## Σ77 (8-23)[11-2] symmetric tilt grain boundary in CsCl-type NiAl
r2SCAN + Landauer transport results
remark: this method missed its lab check on pure metals' clean boundaries
AR: 0.549 fΩ m²
R̄: 35.8 %
Landauer conductance per unit area: 0.6518 ×10¹⁵ S/m²

## reaction TiBr4(g) + SiCl4(g) + 4 H2(g) → TiSi(s) + 4 HBr(g) + 4 HCl(g)
ωB97M-V with measured sublimation enthalpies and rev-vdW-DF2's formation energy of the solid results
remark: this method missed its lab check
enthalpy change of the reaction at 298 K: 5.10 eV

## α-cristobalite SiO2(101) with 4.9 single silanols per nm², N atom (in C5H9N2, which has no bond to the surface; bonded to 3 C; one of 2 alike) of reacted 1,3-dimethylimidazol-2-ylidene (turned into C5H9N2 (with H from the slab, with no bond to the surface)), coverage 0.61 per nm²
r2SCAN ΔSCF on r2SCAN+rVV10 geometries results
remark: its lab check passed, but had no case like this; other products may be lower
nitrogen 1s ionisation energy referred to the adsorbate-free surface's vacuum level after calibration against a single measured line: 407.70 eV

## monoclinic GaInO4Zn [P2/m], Zn antisite on the In site, Ga and Zn ordered in rows, charge +1, spin 1, on the In site with 6 O at a mean 2.19 Å, about Cs symmetry, nucleus: Zn with 4 O at 1.95 to 2.06 Å, 2.06 Å from the atom with the most spin, mean of 2 alike
DD-PBE0 on HSE06 geometries results
⁶⁷Zn quadrupolar coupling constant C_Q: 19.4 MHz
net spin within the atom's Voronoi cell: 0.028 electrons

## Ir2Si-terminated MnP-type IrSi(101) / 7.3 F atoms per nm² / Ir2Si-terminated MnP-type IrSi(101) junction, listed from the bottom up, close-packed rows parallel, the two leads twinned
r2SCAN results
remark: an idealized interface; a lower structure may exist
Q_Bader/A of the F: -6.5 e/nm²

## TiHNF* → TiNF* + H* on N/Ti-terminated TiN(100)
harmonic transition-state theory on r2SCAN+rVV10//rev-vdW-DF2 results
remark: the same calculation in rev-vdW-DF2 missed its lab check on barriers
log₁₀ of the forward rate constant k_f (s⁻¹) at 200 °C: -5.0
log₁₀ of the forward rate constant k_f (s⁻¹) at 300 °C: -1.8
log₁₀ of the forward rate constant k_f (s⁻¹) at 400 °C: 0.4
log10 k_b (s⁻¹ per site, unit coverages) at 300 °C: 7.7

## clean Ru(0001), reaction CF3COOH → O2CCF3* + H*, 1.01 nm² cell, gas at 10 Pa
transition-state theory on r2SCAN+rVV10 results
remark: this method missed its lab check on sticking probabilities; assumes that the H is carried off
log10 of the net rate per site in s⁻¹ at 150 °C, ignoring competing reactions: 4.4
log10 of the net rate per site in s⁻¹ at 250 °C, ignoring competing reactions: 4.3
log10 of the net rate per site in s⁻¹ at 350 °C, ignoring competing reactions: 4.3
log10 of the net rate per site in s⁻¹ at 450 °C, ignoring competing reactions: 4.3

## beta-Ga2O3, complex formed by Ge on the Ga site and a missing Ga atom, charge -1, spin 1/2, on the Ga site with 4 O at a mean 1.84 Å and the Ga site with 4 O at a mean 1.84 Å, about Cs symmetry, nucleus: Ga with 4 O at 1.83 to 1.87 Å, 4.14 Å from the atom with the most spin, mean of 2 alike
HSE06 results
remark: this charge is never the stable one; the isotropic part lacks core polarization
⁶⁹Ga isotropic hyperfine coupling: -5.52 MHz
Ga-69 dipolar hyperfine constant A_dip (A∥ = A_iso + 2A_dip): 0.73 MHz

## amorphous In-Ga-Zn oxide (In:Ga:Zn = 1:2:1), O atom (neighbours Ga at 1.87 Å (which has 4 O), In at 2.11 Å (5 O), In at 2.22 Å (6 O), In at 2.58 Å (4 O); 2.07 Å from the defect) at an O vacancy (charge 0; the missing O was bonded to 3 In and 1 Ga; nearest metals In at 1.3 Å, Ga at 2.0 Å, In at 2.4 Å, In at 2.5 Å and Zn at 3.1 Å)
LAK ΔSCF on r2SCAN geometries results
remark: not checked against measurements; a learned potential made the glass
O 1s core-level binding energy shift relative to the O average in the defect-free film: 0.25 eV

## intermediate formed during In–O scission of the In2O3 model cluster In(OH)2(H2O)-OIn(OH)2(H2O) by aqueous HCl, 3 further explicit waters, etchant at 1 mol/L, its parts already together, a path on which the metal first binds the new group; at this point: with the bond whole and a new group other than water on the metal
ωB97M-V/SMD//B3LYP-D4 results
In(central)–O(leaving) Wiberg index: 0.37
intrinsic atomic orbital (IAO) charge on the In center: 1.45 e
partial charge on the leaving oxygen from intrinsic atomic orbital analysis: -0.90 e
WBI of the newly formed In–Cl bond: 0.64

## 3C-CSi [F-43m], Sc on the C site, charge +3, Sc relaxed off the site, like an interstitial beside a vacancy, no free-carrier scattering, 1e20 defects/cm³
HSE06 (partly with r2SCAN force constants) + T-matrix and Boltzmann transport results
remark: the same calculation in r2SCAN missed its lab check on dopants that give free carriers; the defect's scattering is probably a little low; from a small supercell, whose images affect the defect strongly; rough, as an atom is too loosely held to be harmonic
lattice thermal conductivity κ_L at 300 K including only the force-constant perturbation of the defect: 158 W/m·K

## interstitial O in amorphous In-Zn oxide (In:Zn = 5:1), at a site where it rests at charge 0 as a peroxide ion, with O bonded to In at 2.12 Å, In at 2.19 Å, and O bonded to In at 2.18 Å, In at 2.42 Å, Fermi level at the conduction band minimum, against ½O2
HISS results
remark: a learned potential made the glass; not checked against measurements, and a related check on crystals missed; one site in one model
energy of formation for charge state 0: 0.59 eV
energy of formation for charge state -2: -0.54 eV

## breakdown of CCN already adsorbed on Ni/Si-terminated NiSi(111) into CN* and adsorbed C
RPBE//rev-vdW-DF2 results
intrinsic activation energy of the surface step, from the adsorbed reactant: 1.86 eV

## otherwise clean GaAs(110), reaction AsH3(g) + CH3* → AsH2* + CH4(g) (exchange with a surface group; the molecule's H atom bonds to the surface group's C atom, and the rest of the molecule stays on the surface) at a surface Ga atom, a neighbouring As bears H, 1.35 nm² cell
r2SCAN+rVV10 results
remark: not checked against measurements
E_ads of the unreacted molecule (negative = bound): -0.74 eV
reaction energy after desorption of the gaseous product, relative to the separated reactants: -0.59 eV
energy change from separated reactants to products still adsorbed on the surface: -0.80 eV
desorption energy of the gaseous product: 0.21 eV

## ZrO2 (polar orthorhombic, Pca2_1) co-doped with Gd on 6.25% and Ge on 3.12% of cation sites, with charge-compensating vacancies on 1.56% of the O sublattice, stress-free, one quasi-random Zr29Gd2GeO63 cell, single domain, axis 1 the long one and 3 along the polarization as counted from fluorite
r2SCAN results
remark: not checked against measurements; functionals disagree widely
piezoelectric coefficient e33: -0.91 C/m2

## RhI3 adsorbed on RhAl(110) exposing both Al and Rh atoms
optB88-vdW//rev-vdW-DF2 results
remark: the same calculation in rev-vdW-DF2 missed its lab check; some starts fell apart, so it may be short-lived
ΔE_ads (negative for stable adsorption): -6.05 eV
ΔE_f (vs. Rh(s), HI(g), H2(g)): -5.16 eV

## loss of CO from CoBr(CO) to give CoBr in the gas phase
B2GP-PLYP-D3(BJ)//ωB97X-D3(BJ) results
remark: not checked against measurements; spin-contaminated; an electronic state is unsure
bond dissociation energy D_0: 2.68 eV

## bare (0001)-oriented β-Si3N4 surface, P atom (in PH2; bonded to 2 H, and to Si of the surface) of reacted PH3 (split into PH2 (on Si) and H (on N)), coverage 0.67 per nm²
r2SCAN on r2SCAN+rVV10 geometries results
remark: the surface is metastable, as it has a lower form; other products may be lower
ground-state partial charge on P from Bader analysis: 0.38 e
Bader charge on P in the core-hole state, including the charge of the hole: -0.18 e
Bader electrons gained by the adsorbate upon core-hole creation (overestimates the charge transfer): 0.35

## zinc-blende CdS [F-43m], interstitial Mg, with the pure elements as reservoirs
HSE06 results
remark: a lower state may be missing; not checked against measurements
midgap formation energy: -1.43 eV
favoured charge state with the Fermi energy at the middle of the band gap: 2 e
defect formation energy at the valence band maximum (q = +2): -3.53 eV

## CsCl-type RuAl(110) with one adsorbed S atom per cell, 101 Å² surface cell
PBEsol + Boltzmann transport results
remark: the same calculation in r2SCAN missed its lab check on pure metals
1 − p, with p the Fuchs specularity parameter (0 for specular reflection): 0.612
thickness-normalized surface resistivity contribution, Δρ·t per surface, thick film, current-direction average: 6.65 μΩ cm nm
(ρ − ρ_bulk)·d per surface of a thick film, current parallel to [001]: 2.77 μΩ cm nm
(ρ − ρ_bulk)·d per surface of a thick film, current parallel to [1-10]: 10.54 μΩ cm nm
diffuse scattering cross section per defect: 19.4 Å²
Δ(ρt)/n_d with n_d in nm⁻² (clean surface as reference): 2.11 μΩ cm nm

## freestanding ZrO2 membrane with (110) faces and 8 cation layers, derived from the polar oIII polymorph (Pca2_1), polar axis c, at -3% biaxial strain, bare
r2SCAN on r2SCAN+rVV10 geometries results
remark: not checked against measurements
ΔE_bulk of the parent crystal at the same strain vs. the strain-free m-phase (P21/c): 146.6 meV per cation

## As substituting for Si at the (211) twin boundary in C11b MoSi2, substituting on the most open Si site, one solute atom per 0.85 nm²
r2SCAN results
remark: not checked against measurements
bulk-to-segregation-site energy difference for the solute, substitutional in bulk MoSi2 as reference (negative = exothermic segregation): -0.49 eV

## gaseous ZrI2, name: zirconium diiodide
B2GP-PLYP-D3(BJ)//ωB97X-D3(BJ) results
vertical ionization potential: 7.27 eV

## conversion of SiN* to N* + Si* on a δ-Ni2Si(100) slab terminated by its Ni layer (bulk axes b < a < c)
optB88-vdW//rev-vdW-DF2 results
remark: not checked against measurements; the surface itself rearranges
reaction energy relative to isolated adsorbed species, without coadsorbate interactions: 0.43 eV